[rev-vdW-DF2] reaction Ru(EtCp)2* → Ru(cyclo[C(CHCH3)CHCHCHCH])(EtCp)* + H* on Ru(0001) precovered with 7.5 NH per nm², slab area 1.59 × 10⁻¹⁴ cm² per cell (remark: this method missed its lab check on clean surfaces' barriers): transition-state energy relative to the adsorbed reactant = 1.16 eV